First-principles data

Task: estimate the PBE result for TiSiO$_4$ (space group F-43m) (remark: doubtful).
Answer: mean bond length between the Ti site and its 4 nearest neighbours 1.811 Å

Task: estimate the PBEsol result for TiSi3O8 (space group C2) (on the lattice of GeSi3O8) (remark: doubtful).
Answer: mean bond length between the Ti site and its 4 nearest neighbours 1.803 Å